Relaxed structures from a DFT study of one Kr atom in amorphous TiSi2O6

They can include metastable forms, forms that only their symmetry keeps from distorting, and reference structures, such as a clean host or a free molecule. Many lattices were held, and may come from another functional. Learned potentials proposed many of the starting structures, and made any amorphous part.

A cell of the film with one added Kr (1 Kr, 72 O, 24 Si and 12 Ti atoms), relaxed in r2SCAN+rVV10:
109
Lattice="11.4199 -0.3749 0.1033 -0.3568 11.3142 0.1828 0.1033 0.1897 11.7594" pbc="T T T"
O 1.285 9.447 0.297
O 3.03 7.431 0.463
O 7.252 3.725 0.56
O 0.254 4.133 0.566
O 6.11 10.766 0.631
O 4.268 0.784 0.79
O 10.208 7.182 0.765
Si 2.728 8.973 0.826
O 9.542 9.689 0.76
O 9.136 1.115 0.947
Si 3.585 2.207 1.016
O 4.627 3.29 1.712
O 5.156 5.997 1.688
O 7.783 6.903 1.816
O 2.321 1.964 1.995
Ti 9.219 10.903 1.999
Ti 6.773 3.041 2.114
Si 0.597 4.68 2.052
O 2.183 5.169 2.067
Si 6.249 11.015 2.237
O 6.487 1.294 2.308
Ti 9.628 6.66 2.429
O 2.802 9.189 2.419
O 10.895 5.358 2.608
Ti 3.816 4.764 2.773
O 7.669 10.434 2.755
O 10.916 -0.099 2.999
O 8.452 3.076 3.008
Ti 6.64 6.366 3.024
O 5.096 10.261 3.034
O 0.55 3.466 3.145
Si 1.884 2.592 3.437
O 6.378 4.348 3.515
O 10.162 7.928 3.597
Si 3.655 9.856 3.626
O 3.133 3.504 3.925
O 8.433 5.821 3.915
O 4.404 5.83 4.144
O 6.383 7.762 4.149
O 2.857 11.095 4.245
Ti 8.058 4.13 4.359
Ti 0.219 0.18 4.502
O 1.541 1.504 4.592
O 3.997 8.767 4.783
Kr 7.61 0.85 5.085
Si 10.676 8.046 5.133
O 0.145 9.778 5.116
Si 5.424 8.236 5.375
O 0.241 7.216 5.49
O 10.485 0.358 5.834
Ti 3.214 0.627 5.762
Si 4.133 5.769 5.753
O 2.55 5.98 5.918
O 4.898 0.158 6.143
O 8.406 3.665 6.094
O 9.383 8.146 6.133
O 5.043 6.978 6.335
O 6.131 9.369 6.299
O 4.634 4.426 6.476
O 3.109 2.277 6.568
Si 1.411 6.894 6.575
O 2.039 10.832 7.097
O 2.065 8.227 7.185
Si 5.344 10.416 7.272
Si 10.213 0.387 7.43
Si 4.134 3.186 7.393
Si 8.849 3.257 7.585
O 9.241 1.673 7.69
O 5.415 2.28 7.792
O 0.79 6.012 7.765
Ti 9.054 8.399 7.892
Si 2.563 9.545 7.952
O 0.186 1.148 8.091
O 9.991 4.295 8.061
O 4.183 9.604 8.085
O 9.335 10.23 8.077
O 6.388 11.221 8.225
O 10.065 7.003 8.536
O 7.422 7.85 8.512
Si 10.812 5.566 8.648
O 7.635 3.333 8.652
O 3.476 3.744 8.782
Ti 6.452 1.451 8.988
O 1.94 9.55 9.436
Si 0.248 1.447 9.677
O 5.208 0.667 10.066
O 0.569 2.992 10.06
Si 7.318 7.35 10.072
O 11.163 5.209 10.196
O 7.586 5.735 10.184
O 10.16 0.765 10.328
O 5.64 3.483 10.274
Si 4.059 3.902 10.276
O 1.261 0.4 10.366
O 10.909 9.027 10.436
Ti 7.388 3.965 10.468
O 7.649 1.73 10.553
Si 0.94 10.085 10.569
O 4.013 5.432 10.789
O 5.897 7.635 10.803
O 8.478 8.219 10.784
O 9.599 3.277 10.968
Si 11.182 3.794 10.955
Si 9.13 1.687 11.15
O 3.238 2.993 11.336
Si 9.831 8.576 11.572
O 3.936 9.944 11.7
Si 4.78 11.304 11.697
Ti 4.646 6.764 11.796

A cell of the film with one added Kr (1 Kr, 72 O, 24 Si and 12 Ti atoms), relaxed in r2SCAN+rVV10:
109
Lattice="11.4199 -0.3749 0.1033 -0.3568 11.3142 0.1828 0.1033 0.1897 11.7594" pbc="T T T"
O 6.271 10.785 0.441
O 0.28 3.97 0.521
O 4.412 0.777 0.628
O 7.316 3.608 0.706
O 3.188 7.621 0.693
Si 2.855 9.201 0.687
O 9.829 9.767 0.721
O 10.244 7.213 0.845
O 9.174 1.122 0.935
Si 3.618 2.116 0.961
O 4.649 3.147 1.74
O 5.128 5.836 1.709
O 7.792 6.776 1.785
O 2.334 1.786 1.894
Si 0.568 4.49 2.023
O 2.172 4.941 2.029
Ti 9.375 10.931 1.962
Si 6.421 10.91 2.065
Ti 6.717 2.898 2.192
O 2.846 9.805 2.179
O 6.548 1.128 2.322
Ti 9.604 6.538 2.437
O 10.825 5.154 2.538
O 7.831 10.336 2.613
Ti 3.787 4.594 2.807
O 5.31 10.009 2.757
Ti 6.619 6.251 2.982
O 10.966 -0.128 3.08
O 0.535 3.247 3.085
O 8.337 2.882 3.223
Kr 1.581 7.535 3.303
Si 1.876 2.365 3.351
Si 3.846 10.133 3.412
O 6.264 4.265 3.558
O 10.02 7.771 3.702
O 3.775 0.233 3.838
O 3.102 3.283 3.9
O 8.368 5.69 3.891
O 4.195 5.741 4.148
O 6.25 7.642 4.073
Ti 7.922 4.046 4.448
O 1.55 1.288 4.541
O 3.969 9.006 4.594
Ti 0.048 0.166 4.658
Si 5.306 8.296 5.228
Si 10.427 7.966 5.26
O -0.173 9.747 5.283
Ti 3.394 0.764 5.613
O -0.023 7.171 5.742
O 10.176 0.476 5.808
Si 3.97 5.801 5.755
O 2.372 5.897 5.966
O 5.059 0.298 6.097
O 6.122 9.377 6.138
O 8.318 3.623 6.175
O 4.777 7.123 6.223
O 9.091 8.053 6.2
O 4.616 4.546 6.528
O 3.224 2.314 6.577
Si 1.311 6.904 6.641
O 2.133 10.851 6.77
O 2.083 8.264 6.99
Si 5.41 10.446 7.149
Si 9.985 0.41 7.418
Si 4.221 3.248 7.42
Si 8.809 3.323 7.666
Si 2.587 9.603 7.717
O 8.974 1.666 7.821
O 5.567 2.405 7.766
O 4.199 9.662 7.925
O 10.061 4.279 8.038
O 0.813 6.154 7.97
Ti 8.919 8.378 7.966
O 11.426 0.836 8.074
O 9.229 10.223 8.073
O 6.498 11.181 8.104
O 9.944 6.976 8.576
Si 10.775 5.592 8.714
O 7.341 7.852 8.699
Ti 6.657 1.459 8.828
O 7.645 3.522 8.76
O 3.54 3.752 8.811
O 1.888 9.643 9.165
Si 0.17 1.465 9.562
O 5.359 0.761 9.897
O 0.52 3.004 9.938
O 1.201 0.401 10.181
O 10.112 0.773 10.286
Si 4.009 4.013 10.329
O 11.092 5.221 10.265
Si 7.355 7.363 10.27
O 5.622 3.804 10.447
O 7.742 5.783 10.413
O 10.944 8.935 10.367
Si 0.946 10.089 10.377
O 7.634 1.792 10.541
Ti 7.392 4.018 10.602
O 3.745 5.531 10.83
Si 11.166 3.762 10.926
O 8.488 8.318 10.927
O 9.587 3.277 10.971
O 5.915 7.564 10.986
Si 9.113 1.699 11.144
Si 5.296 0.033 11.323
O 3.246 2.998 11.336
O 4.054 10.009 11.427
Si 9.927 8.592 11.601
O 1.507 9.662 11.823
Ti 4.589 6.731 11.889

A cell of the film with one added Kr (1 Kr, 72 O, 24 Si and 12 Ti atoms), relaxed in r2SCAN+rVV10:
109
Lattice="11.4199 -0.3749 0.1033 -0.3568 11.3142 0.1828 0.1033 0.1897 11.7594" pbc="T T T"
Ti 4.511 6.449 0.192
O 1.408 9.469 0.171
O 0.336 4.234 0.525
O 7.364 3.638 0.631
O 3.065 7.433 0.563
O 10.19 7.294 0.813
Si 2.806 9.001 0.809
O 9.435 9.779 0.798
O 6.209 10.881 0.826
O 4.292 0.693 0.947
O 8.93 1.286 1.076
Si 3.478 2.064 1.109
O 4.384 3.257 1.748
O 5.142 5.909 1.829
O 7.777 6.687 1.843
O 2.181 1.798 2.045
Si 0.584 4.718 2.057
Ti 9.152 10.989 2.053
Ti 7.455 2.819 2.199
O 2.147 5.21 2.2
Ti 9.599 6.697 2.442
O 2.77 9.305 2.387
Si 6.26 11.079 2.452
O 6.544 1.336 2.643
O 10.862 5.389 2.596
Ti 3.763 4.625 2.829
O 10.848 -0.02 3.028
O 7.701 10.514 2.965
O 0.461 3.45 3.084
Ti 6.64 6.208 3.099
O 5.093 10.271 3.148
O 8.989 3.028 3.202
Si 1.742 2.527 3.437
O 6.766 4.14 3.42
O 10.034 8.046 3.574
Si 3.595 9.919 3.633
O 2.996 3.393 3.978
O 8.498 5.885 4.085
O 6.301 7.723 4.055
O 2.813 11.174 4.234
O 4.645 5.486 4.255
Ti 8.341 4.147 4.436
Ti 11.406 -0.118 4.715
O 1.364 1.507 4.656
O 3.904 8.761 4.739
Si 10.536 8.087 5.114
O -0.071 9.862 5.203
O 0.167 7.26 5.321
Si 5.373 8.271 5.278
Ti 3.166 0.787 5.707
Si 4.156 5.762 5.783
O 2.57 6.113 5.754
O 10.182 0.441 5.894
O 4.889 0.339 6.02
O 8.35 3.522 6.139
O 6.067 9.465 6.146
O 9.269 8.087 6.153
O 5.052 7.025 6.268
Si 1.357 6.963 6.393
O 3.021 2.37 6.655
O 4.517 4.534 6.749
O 1.888 8.369 6.972
O 1.96 10.975 6.994
Si 5.277 10.526 7.109
Si 10.002 0.371 7.507
Si 4.025 3.227 7.56
O 0.719 6.044 7.561
Si 8.754 3.247 7.669
Si 2.458 9.639 7.78
O 6.676 -0.055 7.939
O 9.016 1.631 7.887
O 5.291 2.282 7.945
Ti 8.958 8.344 7.919
O 4.08 9.716 7.876
O 9.954 4.264 8.058
O 9.199 10.185 8.127
O 11.406 0.773 8.241
O 10.032 6.986 8.533
Si 10.811 5.558 8.568
O 7.358 7.773 8.599
O 7.514 3.433 8.681
Ti 6.472 1.441 8.978
O 3.377 3.726 8.972
Kr 3.604 6.908 8.957
O 1.851 9.59 9.273
Si 0.22 1.467 9.708
O 0.592 3.012 10.028
O 11.268 5.218 10.092
O 5.356 0.656 10.19
Si 7.328 7.29 10.175
O 1.297 0.428 10.292
O 7.703 5.707 10.286
O 5.581 3.55 10.422
O 7.702 1.807 10.535
Si 3.963 3.785 10.473
Ti 7.33 3.958 10.546
O 10.882 9.115 10.482
Si 0.954 10.116 10.493
O 10.216 0.801 10.571
O 8.455 8.262 10.819
Si 11.25 3.843 10.922
O 9.672 3.339 11.008
O 5.917 7.45 10.958
Si 9.136 1.789 11.235
O 3.823 5.204 11.23
O 3.171 2.697 11.364
Si 9.796 8.669 11.608
O 4.112 9.901 11.749
Si 4.886 11.306 11.826

A cell of the film with one added Kr (1 Kr, 72 O, 24 Si and 12 Ti atoms), relaxed in r2SCAN+rVV10:
109
Lattice="11.795 0.0352 -0.0403 0.0325 11.7829 0.3446 -0.0397 0.3433 11.582" pbc="T T T"
O 5.912 0.831 0.177
Si 5.575 5.543 0.358
Si 4.358 0.479 0.533
O 3.538 1.852 0.472
Kr 8.587 8.592 0.577
Si 7.363 0.407 0.779
O 10.912 1.561 0.818
Si 9.54 2.383 0.832
Si 0.113 0.232 0.946
O 4.603 4.465 1.043
O 1.701 4.178 1.063
O 3.002 7.278 1.145
O 0.423 7.855 1.086
O 9.645 3.863 1.44
O 8.251 1.614 1.457
Ti 3.287 3.309 1.505
O 6.092 6.557 1.523
O 1.383 0.541 1.916
O 11.069 10.848 1.92
O 10.816 6.071 2.255
O 7.058 11.139 2.312
O 4.457 11.637 2.41
Si 11.734 7.368 2.515
Si 9.684 4.988 2.609
O 8.261 5.709 2.733
O 2.67 9.572 2.759
Ti 2.855 7.82 2.89
Si 6.757 6.236 2.968
O 3.408 2.715 3.155
O 10.894 8.55 3.226
Si 5.776 11.274 3.325
O 1.292 7.044 3.406
Si 11.071 10.152 3.394
Ti 2.175 11.199 3.493
O 5.847 5.118 3.705
O 6.819 7.56 3.917
O 5.989 0.7 4.025
O 10.06 4.245 3.994
O 4.231 7.567 4.034
O 5.556 9.887 4.082
O 0.633 10.546 4.216
O 9.815 10.652 4.251
O 3.07 0.254 4.408
O 7.118 3.042 4.556
Si 5.544 8.346 4.556
O 8.494 0.84 4.914
Ti 3.341 2.029 4.912
Si 7.03 1.489 5.009
Si 5.958 4.119 4.968
O 1.665 2.577 5.284
O 4.628 3.33 5.391
O 11.251 6.213 5.444
Si 10.368 4.814 5.465
Si 9.342 11.291 5.639
O 9.077 5.491 6.208
O 5.56 8.313 6.171
O 6.416 4.986 6.274
O 11.065 3.682 6.361
O 8.378 10.205 6.358
O 6.491 1.429 6.518
O 10.58 11.684 6.598
O 3.711 1.29 6.785
Ti 0.865 2.906 6.838
Ti 10.358 7.084 6.78
O 4.322 10.443 7.147
O 8.459 7.683 7.221
O 11.03 8.709 7.251
Ti 7.518 5.85 7.371
Si 5.214 9.157 7.52
Si 11.036 0.338 7.733
O 0.437 1.37 7.702
Si 8.154 9.262 7.654
O 2 3.958 7.76
Ti 5.504 1.925 7.977
Si 3.807 11.716 8.013
O 10.879 6.176 8.234
O 6.657 9.515 8.175
O 9.768 0.993 8.518
O 3.747 5.818 8.461
O 6.316 6.578 8.537
O 4.487 3.31 8.619
O 8.179 4.708 8.648
O 4.388 8.307 8.62
O 4.976 0.371 8.711
Si 3.235 4.311 8.741
Si 10.809 9.346 8.755
O 9.197 9.651 8.832
O 11.564 10.779 8.879
O 2.502 11.364 8.895
O 7.048 2.114 9.06
Si 4.824 6.825 9.111
Ti 8.528 1.497 9.702
O 11.259 8.297 9.881
Ti 11.105 6.435 9.988
O 2.634 4.294 10.258
Ti 8.341 4.806 10.406
O 11.747 4.722 10.481
Ti 2.088 11.038 10.627
O 9.44 6.186 10.673
O 4.837 6.701 10.726
O 9.08 3.019 10.814
O 1.984 9.249 10.838
O 1.377 6.608 10.856
Si 1.43 4.938 11.109
O 6.828 5.093 11.308
O 0.688 11.942 11.416
O 8.258 12.11 11.413
O 3.575 11.526 11.535
Si 1.708 7.961 11.753

A cell of the film with one added Kr (1 Kr, 72 O, 24 Si and 12 Ti atoms), relaxed in r2SCAN+rVV10:
109
Lattice="11.795 0.0352 -0.0403 0.0325 11.7829 0.3446 -0.0397 0.3433 11.582" pbc="T T T"
O 5.949 0.827 0.196
Si 5.577 5.506 0.359
Si 4.391 0.482 0.539
O 3.57 1.854 0.468
Si 7.399 0.416 0.815
O 10.938 1.581 0.822
Si 9.563 2.397 0.837
Si 0.136 0.249 0.941
O 1.699 4.173 1.056
O 4.6 4.45 1.065
O 3.001 7.272 1.131
O 0.427 7.868 1.08
O 9.667 3.882 1.434
O 8.279 1.636 1.48
Ti 3.28 3.297 1.51
O 6.114 6.524 1.512
O 1.403 0.554 1.916
O 11.09 10.861 1.902
O 10.826 6.084 2.256
O 7.098 11.171 2.368
O 4.486 11.643 2.417
Si 11.733 7.388 2.51
Si 9.7 4.996 2.611
O 8.275 5.712 2.742
O 2.693 9.585 2.725
Ti 2.857 7.832 2.869
Si 6.767 6.228 2.966
O 3.404 2.696 3.157
O 10.875 8.568 3.204
O 1.289 7.079 3.409
Si 11.082 10.166 3.377
Si 5.792 11.284 3.351
Ti 2.192 11.198 3.484
O 5.857 5.121 3.715
O 6.823 7.563 3.901
O 10.078 4.248 3.992
O 4.236 7.567 3.998
O 5.978 0.702 4.069
O 5.566 9.889 4.092
O 0.653 10.532 4.199
O 9.839 10.696 4.232
O 3.085 0.237 4.409
Si 5.543 8.341 4.54
O 7.121 3.045 4.567
O 8.495 0.846 4.928
Ti 3.353 2.014 4.916
Si 7.034 1.497 5.032
Si 5.958 4.12 4.977
O 1.672 2.546 5.287
O 4.624 3.332 5.386
Si 10.38 4.812 5.466
O 11.259 6.213 5.453
Si 9.359 11.302 5.631
O 9.084 5.479 6.211
O 5.532 8.279 6.155
O 6.414 4.982 6.288
O 8.411 10.19 6.33
O 11.077 3.677 6.358
O 6.511 1.452 6.548
O 10.59 11.695 6.597
O 3.729 1.275 6.787
Ti 0.873 2.895 6.836
Ti 10.36 7.082 6.788
O 4.296 10.415 7.138
O 8.46 7.676 7.205
O 11.027 8.707 7.262
Ti 7.529 5.837 7.376
Si 5.202 9.134 7.5
Si 8.158 9.258 7.627
Si 11.035 0.341 7.739
O 0.437 1.372 7.718
O 2.014 3.949 7.745
Ti 5.514 1.9 8.011
Si 3.811 11.696 8.008
O 6.653 9.522 8.113
O 10.864 6.18 8.252
O 3.773 5.793 8.443
O 9.762 0.995 8.519
O 4.481 3.278 8.644
O 6.341 6.573 8.552
O 4.404 8.286 8.623
O 4.987 0.329 8.706
Si 3.239 4.295 8.739
O 8.188 4.69 8.652
Si 10.794 9.349 8.762
O 9.179 9.646 8.826
O 11.55 10.781 8.885
O 2.504 11.365 8.897
O 7.045 2.083 9.109
Si 4.839 6.8 9.109
Ti 8.543 1.486 9.728
O 11.243 8.308 9.895
Ti 11.082 6.448 10.007
O 2.615 4.297 10.246
Ti 8.344 4.802 10.41
O 11.725 4.734 10.497
Ti 2.109 11.049 10.633
O 9.409 6.211 10.685
O 4.829 6.649 10.723
O 9.097 3.022 10.819
O 1.992 9.257 10.835
O 1.367 6.612 10.85
Si 1.418 4.941 11.107
O 6.821 5.045 11.306
Kr 6.325 9.528 11.34
O 0.711 11.964 11.41
O 3.596 11.538 11.539
O 8.314 12.113 11.461
Si 1.707 7.965 11.742

A cell of the film with one added Kr (1 Kr, 72 O, 24 Si and 12 Ti atoms), relaxed in r2SCAN+rVV10:
109
Lattice="11.795 0.0352 -0.0403 0.0325 11.7829 0.3446 -0.0397 0.3433 11.582" pbc="T T T"
O 5.925 0.811 0.176
Si 5.592 5.553 0.38
Si 4.368 0.477 0.532
O 3.563 1.86 0.472
Si 7.373 0.374 0.776
O 10.92 1.56 0.829
Si 9.538 2.366 0.84
Si 0.116 0.226 0.949
O 1.707 4.185 1.053
O 4.609 4.486 1.067
O 3.009 7.284 1.127
O 0.425 7.848 1.065
O 9.627 3.851 1.446
O 8.261 1.578 1.463
Ti 3.292 3.317 1.501
O 6.125 6.572 1.535
O 1.391 0.529 1.914
O 11.068 10.843 1.919
O 10.835 6.05 2.235
O 7.061 11.103 2.305
O 4.463 11.629 2.407
Si 11.744 7.354 2.494
Si 9.694 4.983 2.608
O 8.286 5.732 2.739
O 2.684 9.562 2.761
Ti 2.871 7.81 2.876
Si 6.782 6.249 2.985
O 3.395 2.718 3.149
O 10.899 8.535 3.204
Si 5.782 11.262 3.321
O 1.305 7.023 3.376
Si 11.075 10.136 3.388
Ti 2.182 11.188 3.492
O 5.881 5.123 3.718
O 6.845 7.567 3.944
O 6 0.699 4.007
O 10.063 4.247 3.998
O 4.269 7.546 3.989
O 5.556 9.886 4.095
O 0.64 10.529 4.208
O 9.825 10.632 4.257
O 3.073 0.254 4.405
O 7.131 3.034 4.565
Si 5.551 8.342 4.56
O 8.495 0.825 4.91
Ti 3.338 2.03 4.905
Si 7.033 1.479 5.006
Si 5.971 4.113 4.975
O 1.662 2.579 5.278
O 4.633 3.326 5.373
O 11.217 6.242 5.435
Si 10.362 4.828 5.467
Si 9.351 11.282 5.639
O 9.066 5.482 6.225
O 5.532 8.306 6.177
O 6.414 4.961 6.299
O 11.079 3.708 6.363
Kr 2.081 7.99 6.449
O 8.394 10.199 6.369
O 6.482 1.414 6.511
O 10.588 11.697 6.591
O 3.701 1.298 6.782
Ti 0.873 2.918 6.835
Ti 10.324 7.094 6.79
O 8.434 7.68 7.237
O 4.316 10.451 7.151
O 10.951 8.736 7.259
Ti 7.511 5.837 7.394
Si 5.204 9.164 7.525
Si 11.032 0.353 7.729
O 0.433 1.386 7.704
O 2.014 3.98 7.74
Si 8.147 9.265 7.667
Ti 5.503 1.927 7.972
Si 3.796 11.725 8.012
O 10.868 6.197 8.243
O 6.648 9.535 8.164
O 9.76 1.008 8.508
O 3.748 5.834 8.491
O 4.493 3.322 8.608
O 6.315 6.575 8.55
O 4.96 0.383 8.713
Si 3.24 4.319 8.738
O 8.183 4.714 8.684
O 4.408 8.325 8.657
Si 10.775 9.365 8.772
O 9.163 9.656 8.87
O 11.543 10.792 8.88
O 2.489 11.371 8.889
O 7.046 2.099 9.057
Si 4.832 6.837 9.136
Ti 8.524 1.484 9.705
O 11.256 8.316 9.884
Ti 11.097 6.456 9.999
O 2.621 4.281 10.248
Ti 8.359 4.812 10.44
O 11.734 4.738 10.487
Ti 2.088 11.044 10.624
O 9.435 6.217 10.699
O 4.856 6.711 10.75
O 9.074 3.004 10.825
O 1.387 6.611 10.836
O 1.987 9.254 10.825
Si 1.426 4.941 11.101
O 6.838 5.088 11.33
O 0.685 11.942 11.415
O 8.267 12.078 11.409
O 3.573 11.533 11.532
Si 1.714 7.963 11.736

A cell of the film with one added Kr (1 Kr, 72 O, 24 Si and 12 Ti atoms), relaxed in r2SCAN+rVV10:
109
Lattice="11.795 0.0352 -0.0403 0.0325 11.7829 0.3446 -0.0397 0.3433 11.582" pbc="T T T"
O 5.937 0.849 0.185
Si 5.557 5.587 0.322
O 3.56 1.87 0.43
Si 4.375 0.496 0.507
O 10.944 1.536 0.651
Si 7.389 0.411 0.781
Si 9.584 2.377 0.788
Si 0.105 0.18 0.869
O 4.596 4.517 1.032
O 1.694 4.195 1.096
O 3.071 7.282 1.112
O 0.535 7.978 1.053
O 8.314 1.6 1.445
O 9.709 3.845 1.427
Ti 3.299 3.327 1.464
O 6.09 6.623 1.461
O 1.405 0.457 1.81
O 11.001 10.871 1.897
O 10.919 6.086 2.053
O 7.067 11.167 2.332
Si 11.792 7.395 2.422
O 4.453 11.647 2.384
Si 9.739 5.078 2.482
O 8.336 5.848 2.509
O 2.766 9.544 2.769
Si 6.827 6.293 2.869
Ti 2.908 7.792 2.869
O 3.422 2.707 3.099
O 10.875 8.518 3.122
Si 11.05 10.114 3.344
Si 5.76 11.287 3.316
O 1.317 7.043 3.355
Ti 2.186 11.17 3.44
O 6.015 5.111 3.615
Kr 11.168 1.764 3.767
O 10.043 4.482 3.944
O 6.867 7.593 3.855
O 5.912 0.715 4.037
O 4.283 7.523 4.016
O 5.547 9.889 4.057
O 0.642 10.476 4.124
O 9.814 10.527 4.274
O 2.994 0.287 4.372
O 7.202 3.001 4.505
Si 5.581 8.343 4.519
O 8.42 0.706 4.857
Ti 3.41 2.05 4.866
Si 6.066 4.117 4.887
Si 7.019 1.465 4.99
O 1.812 2.731 5.317
O 4.718 3.343 5.281
Si 10.401 4.949 5.428
O 11.282 6.342 5.476
Si 9.297 11.193 5.632
O 5.617 8.314 6.136
O 6.491 4.977 6.205
O 9.116 5.561 6.225
O 11.109 3.773 6.257
O 8.334 10.126 6.371
O 6.528 1.472 6.516
O 10.502 11.628 6.609
O 3.779 1.292 6.728
Ti 0.867 2.952 6.803
Ti 10.373 7.127 6.852
O 4.339 10.436 7.094
O 8.468 7.672 7.327
O 11.009 8.758 7.312
Ti 7.527 5.852 7.361
Si 5.213 9.14 7.481
O 0.403 1.373 7.572
Si 11.003 0.352 7.702
Si 8.13 9.25 7.714
O 1.926 3.942 7.855
Ti 5.508 1.931 7.966
Si 3.836 11.716 7.956
O 6.624 9.489 8.212
O 10.925 6.203 8.287
O 9.761 1.049 8.496
O 3.699 5.79 8.457
O 6.268 6.541 8.485
O 4.343 8.278 8.535
O 4.442 3.281 8.626
O 8.185 4.718 8.638
O 4.998 0.358 8.668
Si 3.2 4.289 8.783
Si 10.779 9.396 8.812
O 2.518 11.392 8.832
O 9.164 9.699 8.88
O 11.541 10.827 8.895
O 7.032 2.124 9.07
Si 4.784 6.811 9.063
Ti 8.517 1.502 9.697
O 11.228 8.346 9.938
Ti 11.092 6.477 10.043
O 2.625 4.301 10.311
Ti 8.327 4.827 10.398
O 11.72 4.756 10.538
Ti 2.136 11.028 10.568
O 9.406 6.219 10.688
O 4.814 6.727 10.681
O 2.096 9.229 10.743
O 9.056 3.038 10.796
O 1.381 6.624 10.869
Si 1.412 4.958 11.145
O 6.801 5.115 11.274
O 0.689 11.839 11.358
O 8.262 12.096 11.402
O 3.604 11.547 11.491
Si 1.792 7.989 11.712

A cell of the film with one added Kr (1 Kr, 72 O, 24 Si and 12 Ti atoms), relaxed in r2SCAN+rVV10:
109
Lattice="11.795 0.0352 -0.0403 0.0325 11.7829 0.3446 -0.0397 0.3433 11.582" pbc="T T T"
O 5.889 0.8 0.156
Si 5.62 5.573 0.389
O 3.553 1.906 0.493
Si 4.336 0.509 0.557
Si 7.33 0.372 0.77
O 10.825 1.509 0.916
Si 9.468 2.355 0.887
Si 0.018 0.172 1.049
O 0.622 7.688 1
O 1.824 4.319 1.118
O 4.598 4.573 1.108
O 3.267 7.615 1.286
O 8.167 1.597 1.477
Ti 3.339 3.356 1.541
O 9.594 3.827 1.505
O 6.246 6.564 1.516
O 1.283 0.513 2.008
O 10.943 10.81 2.008
O 10.903 6.001 2.159
O 7.021 11.119 2.318
O 4.428 11.639 2.414
Si 0.073 7.225 2.469
Si 9.748 4.988 2.626
O 8.374 5.786 2.809
Si 6.848 6.262 2.994
Ti 2.908 7.859 3.045
O 11.025 8.446 3.126
O 2.594 9.599 3.054
O 3.519 2.699 3.163
Si 5.735 11.271 3.328
O 1.387 6.907 3.365
Si 10.986 10.03 3.434
O 5.946 5.108 3.685
Ti 2.01 11.215 3.662
O 5.901 0.713 4.033
O 10.162 4.3 4.027
O 6.854 7.579 3.956
O 5.54 9.885 4.098
O 4.277 7.532 4.161
O 9.646 10.303 4.278
O 0.446 10.56 4.338
O 2.984 0.282 4.494
O 7.173 3.004 4.551
Si 5.587 8.36 4.615
O 8.422 0.693 4.757
Ti 3.399 2.058 4.905
Si 7.018 1.448 4.983
Si 6.033 4.109 4.953
O 1.747 2.725 5.19
O 4.707 3.331 5.404
Si 10.428 4.873 5.505
O 11.293 6.279 5.542
Si 9.181 11.121 5.577
O 9.113 5.516 6.24
O 5.613 8.363 6.229
O 6.471 4.995 6.25
O 11.132 3.743 6.397
O 8.156 10.158 6.376
O 6.55 1.398 6.519
O 10.414 11.505 6.53
Ti 0.921 2.893 6.747
O 3.756 1.313 6.792
Ti 10.346 7.102 6.874
O 4.255 10.428 7.207
O 0.406 1.232 7.264
O 8.438 7.687 7.298
O 11.009 8.73 7.321
Ti 7.529 5.841 7.394
Si 10.96 0.317 7.563
Si 5.169 9.156 7.581
O 2.094 3.854 7.735
Si 8.059 9.254 7.714
Ti 5.527 1.897 7.972
Si 3.78 11.743 8.037
O 6.586 9.489 8.309
O 9.739 1.04 8.38
O 10.779 6.228 8.38
O 3.786 5.752 8.509
O 6.313 6.559 8.54
O 8.153 4.65 8.645
O 4.327 8.254 8.62
O 4.982 0.358 8.713
O 4.528 3.256 8.695
Si 3.262 4.25 8.775
Si 10.749 9.433 8.78
O 9.136 9.721 8.834
O 11.514 10.857 8.849
O 2.452 11.498 8.917
O 7.077 2.06 9.082
Si 4.826 6.803 9.138
Ti 8.562 1.452 9.687
Kr 0.129 2.63 9.826
O 11.174 8.442 9.978
Ti 10.849 6.641 10.127
O 2.576 4.261 10.256
Ti 8.252 4.739 10.408
O 9.199 6.222 10.738
Ti 2.045 11.116 10.651
O 4.935 6.756 10.754
O 2.07 9.345 10.847
O 9.052 2.993 10.855
O 0.062 5.284 10.85
O 2.113 6.733 10.867
Si 1.649 5.206 11.184
O 6.749 4.964 11.317
O 8.265 12.083 11.424
O 3.523 11.6 11.545
O 0.598 11.83 11.541
Si 2.018 8.049 11.789
